Crystal; System; Functional; Remark; Mean energy of the Hf d level in the conduction band relative to the VBM [eV]; Lower edge of the resonant Hf d level in the CB with respect to the VBM [eV]; Highest energy of the Hf d manifold in the CB relative to the VB edge [eV]; Filling factor of the Hf d level inside the conduction band (CB) [%]; Hf site-projected character of the CB-resonant Hf d state [%]
α-Ga2O3 (R-3c) with Hf on 6.25% of the Ga sites (2.6×10²¹ cm⁻³); periodic array of neutral dopants, at the undoped r2SCAN lattice, no spin-orbit coupling; LAK on r²SCAN geometries; not checked against measurements; 6.55; 6.30; 6.99; 0.0; 64